DFT results

GGA-PBEsol gives tetragonal Br5 Ni1 Rb2 (space group I4mm, No. 107) a lowest zone-center optical phonon frequency (negative if imaginary) of 28.90 cm^-1.

r²SCAN gives the full-Heusler TiRu2Ge (110) surface (6.4 Å slab) a work function Φ of 4.36 eV.

GGA-PBEsol gives Cr3FeCo4 (space group Fmm2) a volume of 10.3 A^3/atom.

r2SCAN-L gives a neutral Ag monovacancy (site 2 of 2) in triclinic Ag2 Ba2 Se3 (space group P-1, No. 2) (28-atom supercell, elemental reference states) (remark: doubtful: it includes the strain energy of another functional's geometry) an E_f of 0.87 eV.

LDA gives Al substituting for Sn in D019 Ti3Sn (space group P63/mmc) (1 in 6) (remark: doubtful: it includes the strain energy of another functional's geometry) an energy of substitution of 0.26 eV.

HSE predicts that trigonal B1 Pt1 (space group P-3m1, No. 164) has an electronic DOS in a window of about ±0.2 eV centered on the Fermi energy of 0.067 states/eV per atom.

LDA gives the monoclinic P1 Sc3 Te1 (010) surface (space group P21/m, No. 11) (7.8 Å slab) a work function Φ of 3.63 eV.

HSE predicts that monoclinic Ge1 O4 Sr2 (space group P21/c, No. 14) has a theoretical largest gap near E_F of 5.489 eV and a theoretical energy of the lowest unoccupied state relative to the highest occupied state of 5.489 eV.

r²SCAN predicts that triclinic Cd4 O2 Rb4 S3 Se1 (space group P1, No. 1) has an electron band mass of 0.26 m0.

r²SCAN predicts that orthorhombic Ge1 Hf1 O8 Ti2 (space group Cmmm, No. 65) has a length of lattice vector a of 6.485 angstrom, a unit-cell edge length b of 6.543 angstrom, a lattice parameter c of 6.028 angstrom, a calculated density of 6.165 g/cc, an average nearest-neighbour interatomic distance of 1.941 angstrom and an average bond length from Ge to its 6 closest atoms of 1.912 angstrom.

r²SCAN gives the tetragonal ordered YIn0.2Al0.8 (110) surface (space group P4/mmm, No. 123) (7.6 Å slab) an electronic DOS in a window of about ±0.2 eV centered on the Fermi energy of 0.943 states/eV per atom.

SG4 predicts that Pb incorporated on the Al sublattice (site 1 of 2) in monoclinic Al4 C5 Zr2 (space group C2/m, No. 12) (substituted fraction x = 1/12) has an electronic DOS in a window of about ±0.4 eV centered on the Fermi energy of 0.125 states/eV per atom.

optPBE-vdW predicts that the (100) surface of InGaPAs (space group Pmm2) (10.1 Å film) has an ionisation energy of 5.10 eV.

SCAN+rVV10 gives the (100) surface of HfGeS (space group P4/nmm) (9.0 Å film) a work function Φ of 4.60 eV.

r²SCAN predicts that Fe incorporated on the Co sublattice in tetragonal Co2 Pd1 Pt1 Si2 (space group P4mm, No. 99) (dopant: Fe, 12.5%) has an electronic DOS in a window of about ±0.4 eV centered on the Fermi energy of 0.573 states/eV per atom, a spin polarization around the Fermi energy of -30.75 %, a total spin moment per cell of 5.248 μ_B and a largest local spin magnetic moment μ_spin of 2.665 μ_B.

PET-OMat-S (machine-learned potential) gives the tetragonal Cu1 Eu1 Ga3 (100) surface (space group I4mm, No. 107) (6.3 Å slab) (remark: not the ground state) a specific surface energy of 0.82 J/m².